DFT results

Within HSE06 with spin-orbit coupling, PbTi2O6 [C2/m] is found to have a calculated bandgap energy of 2.25 eV.
Within r²SCAN+rVV10, the (100) facet of orthorhombic AsLuSe [Pnma] is found to have an ionization energy of 5.86 eV.
tetragonal BeMgSe2 [I-42d] was studied in the study of doping limits (r²SCAN+rVV10, against HSE06's band edges), where its p-type Fermi level limit above E_v equals -0.12 eV and its depth of the n-type pinning level below the bottom of the conduction band equals 0.39 eV.
Within r2SCAN, monoclinic CoCu2Sc8 [C2/m] is found to have a formation energy from the elements of -0.16 eV per atom.
orthorhombic CuSr2Zn2 [Cmcm] was studied in r²SCAN+rVV10, where its theoretical density equals 4.68 g/cc, its energy above the convex hull of competing phases equals 18 meV/atom, its cohesive energy (E_coh) equals 2.42 eV per atom and its D(E_F) equals 0.70 per eV per atom.
orthorhombic Tb2Te3 [Fddd] (start: r²SCAN) was studied in GW (G₀W₀@r²SCAN) (remark: 4f levels left out), where its calculated bandgap energy equals 1.60 eV.
BaTm2Te4 [Pnma] was studied in HSE06 (remark: 4f levels left out), where its calculated bandgap energy equals 1.41 eV.
Within r²SCANh, tetragonal ordered Mg0.5Cd0.5Te [P-4m2] is found to have a calculated bandgap energy of 2.50 eV.
monoclinic Ge16Hf15Ru [Cm] was studied in r2SCAN, where its bulk elastic modulus equals 132 GPa.
rhombohedral BHf4N2 [R-3m] was studied in r2SCAN, where its shear elastic modulus equals 137 GPa and its elastic modulus equals 337 GPa.
cubic GeS27Zn26 [F-43m] was studied in r²SCANh, where its formation energy from the elements equals -0.97 eV per atom.
Within r2SCAN, rhombohedral Be15CrS16 [R3m] is found to have a theoretical density of 2.44 g/cc, an energy above the convex hull of competing phases of 44 meV/atom and a cohesive energy (E_coh) of 4.52 eV per atom.
Within r²SCAN+rVV10, hexagonal GaN3Y4 [P6_3/mmc] is found to have a volume of 17.1 A^3/atom.
The (130) facet of orthorhombic Dy6S4Tl [Cmcm] was studied in r2SCAN (remark: on (130), next to Dy), where its r2SCAN E_act for NH3_ads dissociation equals 0.62 eV, its r2SCAN dissociative adsorption energy of NH3 (adjacent fragments) equals -2.30 eV and its energy of the NH3 dissociation transition state with the r2SCAN functional equals -0.4 eV.
When O2Zr (monoclinic, P21/c) is measured, the density is 5.65 g/cm³. When O2Zr (phase not stated) is measured, the cohesive energy is 7.573 eV per atom (heats of formation). antipolar orthorhombic O2Zr was studied in r2SCAN, where its theoretical density equals 6.04 g/cc, its energy above the convex hull of competing phases equals 13 meV/atom and its cohesive energy (E_coh) equals 7.52 eV per atom.
The (100) facet of triclinic Ga3N20O56W [P1] was studied in r²SCAN+rVV10 (remark: perhaps lowered by a distortion), where its γ_surf equals 0.15 J/m2.